crystal, method, remark, result
SrZr0.75Sn0.25O3/BaSnO3 on BaSnO3(001), a dielectric-dependent hybrid with spin–orbit coupling, this method failed a lab check: barrier for electrons, conduction band lineup (BaSnO3 measured from SrZr0.75Sn0.25O3) -3.083 eV
GaAs/AlP heterostructure grown on GaAs(001), HSE06 with spin–orbit coupling, -, conduction band lineup (AlP measured from GaAs) -0.337 eV; valence band lineup (GaAs measured from AlP) 0.919 eV; calculated energy gap of GaAs 1.304 eV; calculated energy gap of AlP 1.886 eV
SrHf0.75Ti0.25O3/PbTiO3 heterostructure grown on SrHf0.75Ti0.25O3(001), a dielectric-dependent hybrid with spin–orbit coupling, this method failed a lab check: barrier for electrons, conduction band lineup (PbTiO3 measured from SrHf0.75Ti0.25O3) -1.135 eV
KTaO3/SrZr0.75Sn0.25O3 heterostructure grown on PbSnO3(001), a dielectric-dependent hybrid with spin–orbit coupling, this method failed a lab check: barrier for electrons, conduction band lineup (SrZr0.75Sn0.25O3 measured from KTaO3) 2.160 eV
In0.1875Ga0.8125As/In0.6875Ga0.3125P heterostructure grown on In0.6875Ga0.3125P(001), HSE06 with spin–orbit coupling, -, conduction band lineup (In0.6875Ga0.3125P measured from In0.1875Ga0.8125As) 0.223 eV; valence band lineup (In0.1875Ga0.8125As measured from In0.6875Ga0.3125P) 0.451 eV; calculated energy gap of In0.1875Ga0.8125As 0.958 eV; calculated energy gap of In0.6875Ga0.3125P 1.632 eV
β-In0.25Ga1.75O3/β-Al1.25In0.5Ga0.25O3 heterostructure grown on β-Ga2O3(010), a dielectric-dependent hybrid with spin–orbit coupling, -, conduction band lineup (β-Al1.25In0.5Ga0.25O3 measured from β-In0.25Ga1.75O3) 0.631 eV; calculated energy gap of β-In0.25Ga1.75O3 4.846 eV; calculated energy gap of β-Al1.25In0.5Ga0.25O3 5.590 eV
LaScO3/PbZr0.75Hf0.25O3 heterostructure grown on PrScO3(001), a dielectric-dependent hybrid with spin–orbit coupling, this method failed a lab check: barrier for electrons, conduction band lineup (PbZr0.75Hf0.25O3 measured from LaScO3) -2.611 eV
LaScO3/La0.5Y0.5Al0.25Sc0.75O3 heterostructure grown on NdScO3(001), a dielectric-dependent hybrid with spin–orbit coupling, this method failed a lab check: barrier for electrons, conduction band lineup (La0.5Y0.5Al0.25Sc0.75O3 measured from LaScO3) 0.155 eV
SrSnO3/KTa0.25Nb0.75O3 heterostructure grown on NdScO3(001), a dielectric-dependent hybrid with spin–orbit coupling, this method failed a lab check: barrier for electrons, conduction band lineup (KTa0.25Nb0.75O3 measured from SrSnO3) -0.787 eV
GaAs0.75P0.25/In0.3125Ga0.6875As0.0625P0.9375 on AlAs0.75P0.25(001), HSE06 with spin–orbit coupling, -, conduction band lineup (In0.3125Ga0.6875As0.0625P0.9375 measured from GaAs0.75P0.25) 0.088 eV; valence band lineup (GaAs0.75P0.25 measured from In0.3125Ga0.6875As0.0625P0.9375) 0.311 eV; calculated energy gap of GaAs0.75P0.25 1.590 eV; calculated energy gap of In0.3125Ga0.6875As0.0625P0.9375 1.990 eV
Ge0.90625Sn0.09375/ZnS0.5625Te0.4375 on Ge(110), HSE06 with spin–orbit coupling, this method failed a lab check: barrier for electrons, conduction band lineup (ZnS0.5625Te0.4375 measured from Ge0.90625Sn0.09375) 0.491 eV
In0.3125Al0.0625Ga0.625P/In0.0625Ga0.9375As0.0625P0.9375 on AlP(001), HSE06 with spin–orbit coupling, -, conduction band lineup (In0.0625Ga0.9375As0.0625P0.9375 measured from In0.3125Al0.0625Ga0.625P) 0.085 eV; valence band lineup (In0.3125Al0.0625Ga0.625P measured from In0.0625Ga0.9375As0.0625P0.9375) 0.026 eV; calculated energy gap of In0.3125Al0.0625Ga0.625P 2.052 eV; calculated energy gap of In0.0625Ga0.9375As0.0625P0.9375 2.163 eV